- AlRbSe2 [Fddd], at 300 K: r2SCAN+rVV10 lattice thermal conductivity (a) 2.2 W/(m K), lattice thermal conductivity (b) 0.47 W/(m K), lattice thermal conductivity (c) 0.36 W/(m K)